With r2SCAN, we obtain for HfO2: monoclinic HfO2 with 2 Ti and 2 H added, and 2 Hf removed, structure 10733d a ΔE vs. initial structure of -1.63 eV.

With PBEsol, we obtain for Si: the Si(001) surface with 2 Ge and 3 H added, structure 4c7435 a ΔE vs. initial structure of 0.22 eV.

With r2SCAN, we obtain for Ge: germanium with 2 N and 1 Si added, in charge state +2, structure 14f928 a ΔE vs. initial structure of -4.09 eV.

Calculations on SiC: 4H-SiC with 1 Al and 3 C added, and 3 Si removed, structure d80f8a with PBEsol yield a ΔE vs. initial structure of -1.25 eV.

Calculations on GaN: GaN with 1 Mg, 2 O and 1 H added, and 1 N removed, in charge state −2, structure 14b570 with PBEsol yield a ΔE vs. initial structure of -1.07 eV.

With PBEsol, we obtain for Al2O3: α-Al2O3 with 1 Hf, 2 O and 1 H added, and 1 Al removed, in charge state +2, structure e82878 a ΔE vs. initial structure of -0.57 eV.

Calculations on ZrO2: monoclinic ZrO2 with 2 H added, structure f25f1d with PBEsol yield a ΔE vs. initial structure of -0.37 eV.

With PBEsol, we obtain for InSe: monolayer InSe with 3 S added and 1 Se removed, structure 93ef5d a ΔE vs. initial structure of 0.12 eV.